Calculations on the reaction N2O* → N2* + O* on Ir(111) precovered with 7.8 CO per nm² (1.03 nm² cell) with rev-vdW-DF2 yield a N–O distance in the transition state, breaking bond of 1.55 Å, a transition-state imaginary-mode wavenumber with immobile slab atoms, sign dropped of 462 1/cm, a q_Bader(ads) at the TS of -0.76 e and a ZPE difference between transition state and initial state of -0.03 eV.